## Na5C2N7 [I4/mmm, no. 139], (100) slab
r2SCAN meta-GGA results
surface energy σ: 0.58 J/m²

## Zn4Ca2BaON4 [R-3m, no. 166], (0001) slab
r2SCAN meta-GGA results
surface energy σ: 0.80 J/m²

## LiNiGa [P-3m1], (11-20) surface, no spin
r2SCAN meta-GGA results
surface energy σ: 1.24 J/m²

## NiSrH3 [P63/mmc, no. 194], (10-11) slab, no spin
r2SCAN meta-GGA results
surface energy σ: 0.80 J/m²

## BF15C2Se [P1, no. 1], (201) slab
r2SCAN+D4 results
surface energy σ: 0.07 J/m²

## Ta3CaON5 [Cmcm, no. 63], (110) slab
r2SCAN meta-GGA results
surface energy σ: 1.08 J/m²

## AgNa3GeTe4 [P-43n, no. 218], (110) slab
r2SCAN+rVV10 results
surface energy σ: 0.35 J/m²

## AlInHfY3Si4 [Pm, no. 6], (10-3) slab
r2SCAN meta-GGA results
surface energy σ: 1.00 J/m²

## Tm4As3S3 [P4mm], (001) surface, another cut
r2SCAN meta-GGA results
surface energy σ: 0.83 J/m²

## Cu2Li4O [P4/nmm, no. 129], (001) slab
r2SCAN meta-GGA results
surface energy σ: 0.69 J/m²

## FeCsF6 [R-3, no. 148], (11-20) slab
r2SCAN meta-GGA results
surface energy σ: 0.10 J/m²

## biphenyl (C12H10), (010) slab
r2SCAN+rVV10 results
surface energy σ: 0.14 J/m²

## AlMg6LiO8 [Fm-3m, no. 225], (110) slab
r2SCAN+rVV10 results
surface energy σ: 2.58 J/m²

## Al4AgK3O8 [P21/c, no. 14], (10-2) slab
r2SCAN+rVV10 results
surface energy σ: 1.30 J/m²

## Al4BeTe7 [P21, no. 4], (10-1) slab
r2SCAN meta-GGA results
remark: may be polar
surface energy σ: 0.41 J/m²

## Cd2SbAs [P21/c], (100) surface
r2SCAN+rVV10 results
surface energy σ: 0.56 J/m²

## SOF2 [P21, no. 4], (101) slab
r2SCAN+rVV10 results
surface energy σ: 0.12 J/m²

## Sn6Co4Te3S3 [R3, no. 146], (10-11) slab, no spin
r2SCAN meta-GGA results
surface energy σ: 0.72 J/m²

## InCu2BSe4 [I-4, no. 82], (101) slab
r2SCAN meta-GGA results
surface energy σ: 0.31 J/m²

## Lu3B5O12 [Pmna, no. 53], (101) slab
r2SCAN meta-GGA results
surface energy σ: 1.57 J/m²

## BeSiP2 [Pna21, no. 33], (120) slab
r2SCAN meta-GGA results
surface energy σ: 1.05 J/m²

## Al2Ga3Ni8Mn2Si [P4mm, no. 99], (114) slab
r2SCAN meta-GGA results
surface energy σ: 1.56 J/m²

## MoTe3O9 [P31c], (10-10) surface
r2SCAN+rVV10 results
surface energy σ: 0.61 J/m²

## CdHgTe2 [R3m, no. 160], (10-14) slab
r2SCAN meta-GGA results
surface energy σ: 0.24 J/m²